First-principles data

3C-silicon carbide, interstitial manganese atom, [defect] = 1×10²⁰ cm⁻³, q = +1, ignoring scattering from mobile carriers | PBEsol (partly with r2SCAN force constants) + T-matrix and Boltzmann transport (remark: the same calculation in r2SCAN missed its lab check on dopants that give free carriers; the defect's scattering is probably a little low; may not be converged in the phonon mesh) | lattice thermal conductivity at 300 K (with only the defect's force-constant change, as if it had no mass): 319 W/(m K)